First-principles data

Compound	Method	Work of separation [J/m²]	Interface dipole [eV]
Cmc21 Si2N2O(100) on P63mc InN(10-10)	r2SCAN+rVV10	2.34	0.66
P213 RuSi(100) on P3121 GeO2(10-11)	r2SCAN+rVV10	1.76	-0.65